We ran PBEsol on a neutral Pd vacancy (site 2 of 4) in Fe3Co2Pd4Ni3 (Pmm2) (48-atom cell, from the pure elements) and found that its E_f is 2.18 eV.